Task: estimate the DFT-PBE result for the (001) surface of B1 PbSe (12.2 Å thick film).
Answer: surface energy 0.17 J m-2

Q: What does DFT-PBEsol give for the (11-20) surface of Nb2CN in P3m1 (9.8 Å film)?
A: The surface energy is 1.71 J m-2.

Task: estimate the DFT (LDA) result for the (010) surface of orthorhombic Zr2Ti2VN5 in No. 44 (6.5 Å thick film) (remark: doubtful: it includes the strain energy of another functional's geometry).
Answer: surface energy 1.69 J m-2

Task: estimate the DFT-PBEsol result for the (010) surface of orthorhombic OsSe2 in No. 58 (6.0 Å thick film).
Answer: surface energy 1.35 J m-2